DFT results

interstitial Cl in amorphous In-Ga-O with an In/Ga atomic ratio of 1/5, at a site where it rests at charge -1 as a chloride ion, with Cl bonded to In at 2.57 Å, In at 2.94 Å, Fermi level at the conduction band minimum, against ½Cl2 by HISS (remark: a learned potential made the glass; not checked against measurements; one site in one model; includes a lasting rearrangement of the glass) -> formation energy in charge state -1 -1.79 eV
a 4-layer stack of GaSe in AbbA BccB CaaC AccA stacking, sites lettered from the bottom, anions in capitals by LDA (remark: not checked against measurements) -> valence band maximum with respect to the top-surface vacuum level -5.353 eV, vacuum-aligned CBM (top-side vacuum reference) -4.158 eV
initially bare monoclinic HfO2(-111), then modified (O replaced by 2 Br: 3.1 per nm²), recoil ejection of HfBr2 from the surface, kick along the outward normal to the group HfBr2 as a whole with ligands that it shared with its neighbours, which has 4 Hf-O and 3 Br-Hf bonds to the surface and whose Hf lies 2.50 Å below the highest atom, 1.31 nm² cell at 0 K, one trajectory after a recoil of 30.62 eV, the departing fragment being the kicked atoms with any ligands that hung on them, less any that have broken away by r²SCAN molecular dynamics -> drag-back force on the escaping fragment at 312.98 fs -0.03 eV/Å
the gas-phase protolysis NbBr5 + CH3CH(CH3)OH → Nb(CH3CH(CH3)O)Br4 + HBr by transition-state theory with Eckart tunneling on ωB97M-V//ωB97X-D3(BJ) (remark: this method missed its lab check on rates; overstated, as the saddle lies below the reactants) -> log10 of the fraction of collisions leading to reaction at 100 °C (high-pressure limit) -4.9, log10 of the fraction of collisions leading to reaction at 200 °C (high-pressure limit) -5.2, log10 of the fraction of collisions leading to reaction at 300 °C (high-pressure limit) -5.4, log10 of the fraction of collisions leading to reaction at 400 °C (high-pressure limit) -5.5